Simulation summary

## CoPd6PtSi4 in P-62m
r²SCAN results
volumetric mass density: 9.94 g/cm^3
energy relative to competing phases: 55 meV per atom
DOS at E<sub>F</sub>: 0.16 per eV per atom

## Cu3ZrO5 in P-1
r²SCAN results
ΔH<sub>f</sub>: -1.68 eV atom⁻¹

## NaBaAlTeO6 in P4/nmm
r²SCAN results
magnetic moment per atom: 0.00 μB/atom

## TaMn<sub>6</sub>Pd in #38, (010)-oriented surface
r²SCAN results
E<sub>surf</sub>: 1.75 J m-2